Calculated properties

At the r²SCAN level, monoclinic Co₃CuAl₄ [P2/m, #10] (uniaxial strain ε = +2.4% along [001]) shows a density of electronic states g(E) within roughly 0.2 eV on either side of the Fermi level of 0.498 states/eV per atom, an E(ε) − E(0) of 5.343 meV/atom and a uniaxial stress (+ tensile, − compressive) of 6.016 GPa.

At the DFT-LDA level, VSeTe [P3m1] (remark: doubtful) shows a mean atomic volume of 20.6 Å³/atom.

According to SCAN+rVV10, orthorhombic Pb₂TaNbO₇ [Amm2, #38] (remark: doubtful: it includes the strain energy of another functional's geometry) has a heat of formation of -2.46 eV/atom.

At the GGA-PBEsol level, orthorhombic RuAgPtNiAl₄ [Pmmm, #47] shows a wavenumber of the lowest-lying optical phonon at the Brillouin zone centre (negative if imaginary) of 80.89 cm⁻¹.